{"compound": "α-Ga₄GeO₈", "space_group": "C2/m, no. 12", "method": "HSE", "a-axis lattice thermal conductivity at 300 K (BTE, HSE06) [W m-1 K-1]": 9.29, "bb component of the lattice thermal conductivity tensor at 300 K (BTE with HSE06 force constants) [W m-1 K-1]": 22.15, "c-axis lattice thermal conductivity at 300 K from the Boltzmann transport equation with HSE06 [W m-1 K-1]": 12.63, "phonon MFP at 50% of cumulative κL at 300 K from the HSE06 Boltzmann transport equation [nm]": 56.5, "HSE06-BTE average κ_lat at 300 K with no isotope scattering [W m-1 K-1]": 15.09, "proportion of heat-carrying phonon scattering due to 4-phonon interactions at 300 K (Peierls-Boltzmann equation, HSE06 hybrid functional) [%]": 4.5}
{"compound": "Ca₂RuPdH₆", "space_group": "Fm3̄m, no. 225", "system": "temperature: 600, bands: hse06, doping: 21", "method": "Boltzmann transport with scattering in proportion to the density of states (r²SCAN's bands fitted to HSE06's, with spin-orbit coupling)", "Seebeck coefficient α with DOS-proportional scattering at an n-type doping level of 10²¹ cm⁻³ and 600 K [μV/K]": -48, "Seebeck coefficient at 600 K and a hole concentration of 10²¹ cm⁻³ with a scattering rate proportional to the density of states [μV/K]": 137}
{"compound": "Ba(IO3)2", "space_group": "Pbcn", "method": "r²SCAN", "electronic contribution to the dielectric constant from r2SCAN": 3.86}
{"compound": "TiOsP", "space_group": "P6̄2m, no. 189", "method": "r²SCAN+rVV10", "calculated density [g/cm^3]": 10.84, "formation energy ΔEcp relative to the most competing phases [meV atom⁻¹]": 18, "cohesion energy [eV per atom]": 6.61, "electronic density of states at the Fermi level N(EF) [per eV per atom]": 0.80}
{"compound": "ordered WTe₀.₄Se₀.₄S₁.₂", "space_group": "P6̄, no. 174", "method": "HSE06+D3", "mean atomic volume [Å³ per atom]": 19.1}
{"compound": "LiPtRhO₄", "space_group": "Imma, no. 74", "method": "HSE", "theoretical energy band gap [eV]": 2.82}
{"compound": "PbTe₂ (100)", "space_group": "Pa3̄, no. 205", "method": "r²SCAN+rVV10", "surface energy [J/m²]": 0.27}
{"compound": "AcMg₂Bi₂ (011̄1)", "space_group": "P3̄m1, no. 164", "method": "r²SCAN+rVV10", "E_vac − EF [eV]": 2.91}